| Crystal | Symmetry | Theory | Mean electronic permittivity |
|---|---|---|---|
| Ba$_4$LaTiNb$_3$O$_{15}$ | P3m1 | r2SCAN | 4.91 |